Simulation summary

We ran r2SCAN on an O vacancy with added 2 F near the interface of amorphous HfO2 on amorphous InGaZnO4 (2.0 Å into the amorphous InGaZnO4 from interface 2) (remark: one site in one model; a nearby site is lower; a lower state of another sort isn't counted; a lower structure may be missing; the defect moves or rebonds away from this site; not checked against measurements) and found that its energy change on passivation, atoms exchanged with F2 molecules, Fermi level at midgap of amorphous InGaZnO4 (negative if exothermic) is -5.25 eV and its passivation reaction energy ΔE (reactants 2 HF, product H2, negative if exothermic), EF at amorphous InGaZnO4 midgap is 0.38 eV.

We ran HISS on iridium on the silicon site in zinc-blende Si0.5Ge0.5 [F-43m] (ordered-alloy cell, N↑ − N↓ equivalent to 1 μB with defect charge 0 and 0 μB with defect charge -1) (remark: the same atoms are lower as another defect; the spin is unsure; such values missed their lab check) and found that its classical (Franck-Condon) emission energy for radiative electron capture at charge 0 is 0.16 eV, its vertical defect-to-conduction-band transition energy, initial charge -1 is 0.56 eV, its vertical photoluminescence energy for hole capture at charge -1 is 0.79 eV and its vertical absorption energy for exciting a valence band electron to the defect at charge 0 is 1.19 eV.

When Nb migration by the vacancy mechanism in MoSi2 [I4/mmm] (on Mo's site, paired with a vacancy of Mo) is calculated with optB86b-vdW on r2SCAN geometries (remark: the same calculation in r2SCAN missed its lab check; may not be converged with the cell's size; a structure wasn't relaxed in its final electronic state; an upper bound), the Q at fixed vacancy concentration is 5.91 eV.

We ran r2SCAN on an O atom (bonded to 4 In; 2.56 Å from the defect) at an O vacancy holding one H (charge -1; as H on metal; the missing O was bonded to 4 In; nearest metals In at 2.0 Å, In at 2.0 Å, In at 2.5 Å, In at 2.5 Å and Zn at 3.4 Å) in amorphous phase of In-Ga-Zn-O with 10:1:1 cation stoichiometry (remark: such values missed their lab check; a learned potential made the glass; it may ionize in a larger cell; metals trap two of the electrons, and in HSE06 such forms are almost never as stable as charge +1) and found that its ¹⁷O C_Q is -2.09 MHz and its electric-field-gradient (EFG) asymmetry η is 0.44.

When Cr on La's site in hexagonal La2O3 [P-3m1] (charge -2, spin 5/2, about C1 symmetry, nucleus: La with 7 O at 2.35 to 2.95 Å, 3.37 Å from the atom with the most spin, mean of 2 alike) is calculated with r2SCAN on HSE06 geometries (remark: hardly checked against measurements for such a metal; this charge is never the stable one; the ground state is unsure; the isotropic part lacks core polarization), the isotropic hyperfine constant a_iso of ¹³⁹La is 1.41 MHz and the lanthanum-139 axial hyperfine parameter b (with A∥ = a + 2b) is 0.71 MHz.

We ran rev-vdW-DF2//r2SCAN+rVV10 on the reaction O-H* + SiH3(NiPr2) → O-SiH3* + HNiPr2 (first ligand exchange) on α-quartz SiO2(10-10) terminated by vicinal silanols at 7.6 per nm² (1.31 nm² surface cell) (remark: r2SCAN+rVV10 missed its lab check on barriers) and found that its Ea from an intermediate is 0.15 eV, its relative energy of the transition state (zero = separated reactants) is -0.51 eV, its activation energy of the reverse step, largest rise from a minimum to a saddle is 0.37 eV and its ΔE‡_overall, largest rise from any state to a subsequent one, desorption step included is 0.29 eV.

We ran ωB97X-D3(BJ) on an intermediate of the gas-phase ligand exchange W((CH3)3CN)2(N(CH3)2)2 + BH3 → WH((CH3)3CN)2(N(CH3)2) + BH2N(CH3)2 (spin multiplicity 1, containing both the breaking and the forming bonds) and found that its boron–nitrogen distance for the bond that the reaction forms is 1.57 Å and its B-N MBO (bond formed on reaction) is 0.74.

When the etch step (*Si)SiF3 + Br(g) → *Si• + SiBrF3(g) (Br• breaking the last Si-Si back bond; once the site has reacted with 2 F2) on silicon (100)-(2×1) with a single fluorine on each dimer atom (1.18 nm² surface cell) is calculated with RPBE//r2SCAN+rVV10 (remark: not checked against measurements; its electronic state is in doubt), the E_des of the gaseous product is -0.33 eV.

We ran r2SCAN on a zinc–gallium defect pair (Zn_Ga–Ga_As) in cubic GaAs (in the q = -1 charge state) (remark: such values missed their lab check; one k-point can split like atoms by about 0.3 eV) and found that its mean initial-state As 3d binding energy shift of 3 atoms at 3.0 Å from the defect centre, relative to the pristine crystal is -0.33 eV, its initial-state shift in As 3d core-electron binding energy (ΔCEBE) from its perfect-crystal value, for a single atom 4.3 Å from the defect center is -0.30 eV and its mean initial-state As 3d binding energy shift of 3 atoms at 5.1 Å from the defect centre, relative to the pristine crystal is -0.23 eV.

When Al(C2H5)Cl* → Al(C2H5)* + Cl* on the Al-terminated NiAl(100) surface is calculated with harmonic transition-state theory on optB88-vdW//rev-vdW-DF2 (remark: the same calculation in rev-vdW-DF2 missed its lab check on barriers), the 200 °C forward rate constant, log10(k/s⁻¹) is 11.7, the 300 °C forward rate constant, log10(k/s⁻¹) is 11.9, the 400 °C forward rate constant, log10(k/s⁻¹) is 12.0 and the log10 kb (s⁻¹ per site, unit coverages) at 300 °C is 7.3.

When the gas-phase ligand-exchange reaction SnCl2 + BBr3 → SnBrCl + BBr2Cl is calculated with PW6B95-D3(BJ)//ωB97X-D3(BJ) (remark: not checked against measurements), the enthalpy change at 298 K from the separated reactants to the singlet activated complex of step 2 of 2 is -33.6 kJ/mol.

When a silicon–calcium defect pair (Si_Al–Ca_Al) in wurtzite AlN (+1 charge state, S = 1/2, symmetry close to C1) is calculated with DD-PBE0 on HSE06 geometries, the integrated spin density summed over all Al sites is 0.00 electrons, the integrated spin density summed over all Ca sites is 0.05 electrons, the integrated spin density summed over all N sites is 0.96 electrons and the integrated spin density summed over all Si sites is 0.00 electrons.

When a chromium interstitial in ZrN [Fm-3m] is calculated with RPBE on r2SCAN geometries (remark: not checked against measurements), the solution energy of Cr relative to bulk Cr is 7.24 eV.

When an O atom (bonded to 2 Ga and 1 Zn; 2.82 Å from the defect) at an O vacancy holding one H (charge +1; as H on metal; the missing O was bonded to 3 Ga; nearest metals Ga at 1.8 Å, Ga at 1.9 Å, Ga at 2.9 Å, Ga at 3.5 Å and Zn at 3.5 Å) in amorphous Ga-Zn-O with Ga:Zn = 2:1 is calculated with r2SCAN (remark: not checked against measurements; a learned potential made the glass; without the cell's charged background, about 0.2 eV higher per unit of positive charge; with the core hole its sign may differ), the initial-state O 1s binding energy relative to the average for oxygen in the defect-free film is -0.19 eV and the defect-induced initial-state shift in the O 1s binding energy of the same atom is 0.10 eV.

When Be at the coincidence interface of Mo(001) with TiN(001) (one solute atom per 0.79 nm², matched at 8:9 surface cells, rotated by 45°, TiN strained by -0.7% and -0.7%) is calculated with PBEsol (remark: not checked against measurements; an idealized interface, with no sites tried inside the TiN), the minimum segregation energy over all sites, relative to a substitutional site in bulk Mo (negative if bound) is -1.96 eV.

We ran r2SCAN on a silver interstitial in α-Al2O3 (total magnetization (μB): 0 for q = +1, 1 for q = 0) (remark: the same atoms are lower as another defect; one charge is never the lowest (negative U); from an extrapolated curve; such values missed their lab check) and found that its reorganisation energy λ for q = 0, starting at the q = +1 equilibrium geometry is 1.68 eV and its Huang–Rhys factor in charge state 0, starting from the geometry of charge state +1 is 44.